Formula  Space group  Functional  Result
LaNi2Cu  R3m  r2SCAN  EFG Vzz (La) -11.9 ×10²¹ V/m²; electric field gradient asymmetry η at the lanthanum nucleus 0.00; magnitude of e²qQ/h at the La site 59.2 MHz; frequency of the uppermost La NQR line 12.7 MHz; EFG Vzz (Cu) 8.41 ×10²¹ V/m²; electric field gradient asymmetry η at the copper nucleus 0.00
ScHfIrGa  P4mm  r2SCAN  scandium 3d occupation number per atom 1.9; occupied Sc 3d band centre relative to EF -2.70 eV; hafnium 5d occupation number per atom 3.0; occupied Hf 5d band centre relative to EF -3.24 eV; iridium 5d occupation number per atom 8.0; occupied Ir 5d band centre relative to EF -3.41 eV
K3IrBr6  P21/c  r2SCAN+rVV10  Ir–Br nearest-neighbor distance 2.50 angstrom; K–Br nearest-neighbor distance 3.13 angstrom
CaLa2In2  P4/mbm  r2SCAN  Ca 3d contribution to N(EF) in states per eV per Ca atom 0.36; La 5d contribution to N(EF) in states per eV per La atom 0.88; La 4f contribution to N(EF) in states per eV per La atom 0.082; In 5s contribution to N(EF) in states per eV per In atom 0.006; In 5p contribution to N(EF) in states per eV per In atom 0.63